DFT results

formula; system; functional; iodine–fluorine distance [angstrom]
gaseous IF⁻; doublet, anion of: iodine monofluoride; ωB97X-D3(BJ); 2.353